(001)-oriented monoclinic HfO2 after surface hydroxylation (7.6 × 10¹⁴ OH/cm² in bridging sites), surface Hf atom (bonded to 6 O, and to O of the adsorbate; 1.1 Å below the adsorbate-free surface's top heavy atom) beside the adsorbed product of the step O-H* + Ti(OiPr)4 → O-Ti(OiPr)3* + iPrOH, θ = 0.95 nm⁻²
functional: PBEsol ΔSCF on r2SCAN+rVV10 geometries
remark: its lab check passed, but had no case like this; the product may have lower forms; less sure for a transition metal in a compound
Hf 4f7/2 core-level shift with respect to the substrate line: -0.13 eV